First-principles data

[r2SCAN+U] CaNiP₄O₁₂ in #15: C44 = 57.8 GPa, C55 = 33.2 GPa, C66 = 31.0 GPa, C15 = 8.1 GPa, C25 = -8.6 GPa, C35 = -8.0 GPa